With optB88-vdW, we obtain for HfO2 (P42/nmc) a formation enthalpy of -3.85 eV/atom. Experiment gives HfO2 (phase not stated) a formation enthalpy of -1146 kJ/mol. With SevenNet-0+D3(BJ) (machine-learned potential), we obtain for LaYO3 (P3m1) a formation enthalpy of -3.56 eV/atom. Calculations on RbMnHg3F9 (P-6c2) with DFT (r2SCAN) yield a net magnetization of 0.00 μ_B/atom. Calculations on Si2GeO6 (C222) with DFT-PBE yield an a of 5.167 angstrom, a length of lattice vector b of 9.103 angstrom, a unit-cell parameter c of 5.700 angstrom, a volumetric mass density of 2.785 g/cm3 and an average nearest-neighbor distance of 1.637 angstrom. With DFT (r2SCAN), we obtain for TaVMoSi6 (P2) (under an applied pressure of 3 GPa) a N(E) within ~0.2 eV of EF of 0.371 states/eV per atom. Calculations on MgZn5O6 (R3) with rigid-ion Morse (force field) (remark: without LO-TO splitting) yield a highest optical phonon frequency at Γ of 653 cm-1. With optB88-vdW, we obtain for Ge3Si3N8 (P-6) ([0001] axis strained uniaxially by +2%) a calculated band gap of 2.76 eV. Calculations on Mg3P2 (P-3m1) with PW91 (remark: without LO-TO splitting) yield a highest optical phonon frequency at Γ of 334 cm-1.